At the DD-RSH-CAM level, the silicon interstitial (Si$_\text{i}$) in zinc-blende GaAs shows a shortest Si–Ga bond length, q = -1 of 2.30 Å. According to detailed balance with unit sticking on optB88-vdW//rev-vdW-DF2, W(110) with adsorbed WO$_2$Br$_2$ (remark: the same calculation in rev-vdW-DF2 missed its lab check on binding energies; a bond is so stretched that an adsorbate may be little more than its pieces) has a log10 of the desorption rate constant in s⁻¹ at 200 °C of -30.8, a log10 of the desorption rate constant in s⁻¹ at 300 °C of -22.3 and a log10 of the desorption rate constant in s⁻¹ at 400 °C of -16.4. According to transition-state theory on HSE06-D3(BJ)//r2SCAN+rVV10, the reaction O-H* + Ru(tmm)(CO)3 → O-Ru(CO)3(tmm·H)* (Ru(tmm)(CO)3 = tricarbonyl(trimethylenemethane)ruthenium) at a full inhibitor layer of trimethoxy(propyl)silane (bound by Si(nPr)(OMe)3 + H* → SiC5H13O2* + CH4O; 2.0 per nm²) on a-TiO$_2$ (4.1 OH/nm²) (1.46 nm² surface unit cell, gas-phase pressure of 10 Pa) (remark: not checked against measurements; one patch of a glass that a learned potential made; the product can fall back, so it assumes a further step that takes 1 s; with estimated vibrations) has a log10 of the net rate per site in s⁻¹ at 150 °C, ignoring competing reactions of -19.3, a log10 of the net rate per site in s⁻¹ at 250 °C, ignoring competing reactions of -15.8 and a log10 of the net rate per site in s⁻¹ at 350 °C, ignoring competing reactions of -14.9. At the PBE0-D3(BJ) level, the gas-phase reaction HfBr(NMe2)3 → Hf(NMe2)3 + Br shows a Hf-L bond length in the reactant (L = leaving ligand, bound through Br) of 2.546 Å, an overall Wiberg-Mayer bond order between the leaving ligand and the rest of the complex of 0.84, a relaxed force constant of the dissociating bond of 164 N/m, a net charge on the dissociating ligand in the undissociated reactant from Bader analysis of -0.70 e and a D$_e$ (frozen fragment geometries) of 503 kJ mol⁻¹. At the r2SCAN-D4//ωB97X-D3(BJ) level, the gas-phase dissociative ionization e⁻ + GaMe2(OEt) → GaMe(OEt) + CH3⁺ + 2 e⁻ (remark: not checked against measurements) shows a minimum energy thermochemically required for the reaction at 0 K of 13.07 eV. At the r2SCAN on r2SCAN+rVV10 geometries level, one HCl molecule in a-BN (sp²) (lowest-energy solute site in one amorphous cell, centred 2.97 Å from the nearest atom of the solute-free host, minimum solute–host separation r(H–N) = 2.17 Å) (remark: not checked against measurements; the glass is a bond-switching model; for the intact gas, which may also react with the glass) shows a binding energy of the dissolved species in the host (free gas as zero, negative if bound) of -0.08 eV. At the scalar-relativistic MP2 level, an isolated neutral Ar–Ta atom pair (unrestricted formalism, lowest electronic state obtained) (remark: unlike r2SCAN's) shows a net number of unpaired spins at a separation of 0.8 Å of 1 and a net number of unpaired spins at a separation of 2.2 Å of 3. At the r2SCAN with a full core hole level, an O atom (neighbours Ga at 1.82 Å (which has 4 O), Zn at 1.95 Å (4 O), Zn at 1.98 Å (4 O), In at 2.48 Å (5 O)) in am-InGaZnO$_4$ (melt-quench model no. 4, without defects, 1 eV smearing, energy calibration from the experimental ZnO peak position) (remark: such values missed their lab check; a learned potential made the glass) shows an O K-edge onset energy (σ = 0.25 Mb) of 532.25 eV, a centre of gravity of the oxygen K-edge X-ray absorption spectrum over 528–548 eV of 538.61 eV, an O K-edge NEXAFS peak position (1st of 4) of 535.8 eV, an E$_{peak}$ (O K-edge XAS, 2nd of 4 peaks) of 538.4 eV, an O K-edge absorption peak energy (3rd of 4 peaks) of 540.5 eV and an O K-edge XANES peak energy (peak 4 of 4) of 545.9 eV. At the ωB97M-V/SMD//B3LYP-D4 with no outer waters level, the aqueous conversion of [TiO(H3SiO4)2(H2O)3] (distorted octahedral, singlet, ligand bound by 2 O, protonated at O ×6) to [Ti(H3SiO4)2(OH)2] (tetrahedral, singlet, ligand bound by 2 O, protonated at O ×6) (balanced by liquid water; ligand, in any protonation state: silicate) (remark: not checked against measurements) shows a standard Gibbs energy difference (products − reactants) at 25 °C of -16.0 kJ mol⁻¹. At the DD-r2SCAN level, a vacancy of Ga next to interstitial H in wurtzite GaN [P63mc] (net spin 1 μB at charge -1 and 0 μB at charge -2) shows a mass-weighted displacement ΔQ between charge states -1 and -2 of 1.76 amu^½ Å and a largest atomic displacement between the -1 and -2 charge states of 0.12 Å. According to transition-state theory on rev-vdW-DF2//r2SCAN+rVV10, tricarbonyl(1,3-cyclohexadiene)ruthenium adsorbed on a full inhibitor layer of pyridine (bound by pyridine → pyridine*; 2.5 per nm²) on bare Ru(0001) (1.57 nm² cell, gas at 10 Pa) (remark: not checked against measurements; it binds more strongly between the inhibitors; with estimated vibrations) has a lg θ$_{eq}$ for molecular adsorption at 250 °C, with no reactions considered of -9.5. According to HSE06 on r2SCAN geometries, an In atom (neighbours O at 2.04, 2.12, 2.16 and 2.49 Å; nearest metal Ga at 3.09 Å; 1.72 Å from the defect) with the most spin in its sphere at an O vacancy (charge +1; the missing O was bonded to 2 In and 1 Ga; nearest metals In at 1.7 Å, Ga at 1.8 Å, In at 2.5 Å, Ga at 2.9 Å and Zn at 3.0 Å) in amorphous In-Ga-Zn-O (In:Ga:Zn = 2:3:1) (remark: not checked against measurements; a learned potential made the glass; this method's Ga and In couplings were 30 to 70% too small in two measured radicals; the isotropic part lacks core polarization; this form is never the stable one in HSE06) has an isotropic part of the ¹¹⁵In hyperfine tensor of 2281 MHz, a principal value of A(¹¹⁵In) with the smallest magnitude of 2211 MHz, a ¹¹⁵In HFCC (intermediate-magnitude principal component) of 2215 MHz and a principal hyperfine parameter A$_{ii}$ of ¹¹⁵In (largest in magnitude) of 2417 MHz. At the ωB97M-V//ωB97X-D3(BJ) level, the gas-phase dissociation i-C3F7CN⁺ (much stretched) → CF3CF(CF2)CN⁺ + F (parent molecule: heptafluoroisobutyronitrile) (remark: not checked against measurements; DFT may falsely share the charge between the ion's pieces) shows a dissociation energy (T = 0 K) of 2.10 eV. At the LC-ωPBE-D3(BJ)/SMD//B3LYP-D4 level, the aqueous cleavage of the Si-N bond of Si(NH2)2-NH in the ring Si(NH2)2NH(SiH2NH)3 (a cluster model of silicon nitride) by HF (3 further explicit waters, etchant at 1 mol/L, associative path) (remark: this method missed its lab check; probably overstates the barrier, as another protonated group would leave first; ωB97M-V's Si-N barriers are far below those from measured etch rates) shows a Gibbs free energy barrier at 25 °C (largest rise from the reactants or any preceding minimum) of 59.3 kJ mol⁻¹ and a log10 of the reaction rate per bond in 1/s from the Eyring equation at 25 °C with 1 M etchant of 2.4. At the rev-vdW-DF2 level, Bi at the coincidence interface of Cu(111) with two sheets of graphene (0.66 nm² per solute atom, 12:13 coincidence of surface unit cells, 16.1° in-plane rotation, strain in graphene of -1.5% and -1.5%) (remark: the same calculation in r2SCAN missed its lab check; an idealized interface, with no sites tried inside the graphene) shows a ΔW$_{sep}$ per solute atom (Rice-Wang), solute on the Cu fracture surface, negative for embrittlement of -0.49 eV. According to CCSD(T)//PBE0-D3(BJ), the gas-phase reaction MgCp2 + NH3 → MgCp(NH2) + CpH (remark: not checked against measurements; the saddle lies below the separated products; the barrier from the reactants' complex may be much higher) has a H$_{TS}$ − ΣH(separated reactants) at 298 K, one step of 81.7 kJ mol⁻¹. According to r²SCAN, Os on Si's site in β-Si3N4 [P63/m] (in its lowest form at each charge) (remark: not checked against measurements) has a (+1/0) level relative to the valence band maximum of 1.09 eV, a linear pressure coefficient of ε(+1/0) − E$_{VBM}$ of 0 meV/GPa and a pressure derivative of the (+1/0) level depth below the conduction-band minimum of 14 meV/GPa. At the PBEsol at r2SCAN's lattice level, a nitrogen–hydrogen defect pair (N$_\text{i}$–H$_\text{i}$) in c-Si (charge 0, C1 symmetry, local vibrational mode: the highest of 4, mainly a stretch of N-H) (remark: the structure may be metastable in r2SCAN) shows a harmonic vibrational frequency (64-site supercell, single k-point) of 3230 cm⁻¹. At the a collision-limit estimate on CCSD(T)//PBE0-D3(BJ) with Lindemann falloff level, the gas-phase reaction AlH2(EtCp) → AlH2(cyclo[C(CH2)CHCHCHCH]) + CH3 (remark: not checked against measurements) shows an upper bound on the rate constant as log10(k/s⁻¹), 300 °C, 100 Pa N$_2$ of -10.4. At the r2SCAN+rVV10 level, polar orthorhombic (Pca21) HfO$_2$ with Ta on 6.25% of the cation sites and N on 3.12% of the anion sites (unstressed, one Hf$_{30}$Ta$_2$O$_{62}$N$_2$ SQS, uniform polarization inversion, SA-type oxygen displacement across the cation planes, Pbcm structure on the path) (remark: not checked against measurements) shows a polarization reversal barrier of 165.1 meV per formula unit, an energy of the switched state relative to the initial state, with the dopant sites unchanged of 5.3 meV per formula unit and a P$_s$ along c (ΔP/2) of 67.9 μC cm⁻². According to r²SCAN, a regular Si-Si bond near the interface of SiO2 on Si0.75Ge0.25(001) strained to Si (1.6 Å into the Si0.75Ge0.25 from interface 1, total charge 0, reaction: among the atoms of Si-Si + H2O, a step that breaks Si-Si and O-H and forms Si-O, Si-H and Si-O) (remark: one path at one site in one model; a more direct path may be much lower; only H's modes are counted, with one too many at the saddle; not checked against measurements) has a ΔE$_{ZPE}$‡ (forward, H) of -0.093 eV, a ZPE(TS) − ZPE(initial state), D isotope of -0.066 eV, a ΔZPE‡_rev (H) of 0.017 eV, a ZPE correction to the reverse activation energy (D) of 0.012 eV, a ZPE correction to the reaction energy (H) of -0.109 eV and a ZPE correction to the reaction energy (D) of -0.077 eV. According to ωB97M-V//ωB97X-D3(BJ), gaseous WO2(OH) (name: hydroxodioxotungsten) (remark: not checked against measurements) has a vertical ionization potential of 9.79 eV, an AIE of 9.21 eV, an electron affinity (vertical) of 2.03 eV, an adiabatic electron affinity of 2.21 eV and a first VDE of the corresponding monoanion of 2.36 eV. At the PBE0-D3(BJ)//ωB97X-D3(BJ) level, the gas-phase dissociative electron attachment e⁻ + GeCl → Ge⁻ + Cl (remark: not checked against measurements) shows a minimum energy thermochemically required for the reaction at 0 K of 2.78 eV. At the PBEsol ΔSCF on r2SCAN+rVV10 geometries level, a C atom (in C6H5S; bonded to H and 2 C, and to Mo of the surface; C-C 1.43 to 1.46 Å, C-surface Mo 2.23 Å; one of 2 alike) of reacted PhSH (split into C6H5S (on Mo) and H (on Mo)) on clean (110) surface of molybdenum (adsorbate coverage of 0.89 per nm²) (remark: its lab check passed, but had no case like this; other products may be lower) shows a C 1s core-electron binding energy (CEBE) from E$_F$ on a scale anchored to one measured line of 284.13 eV.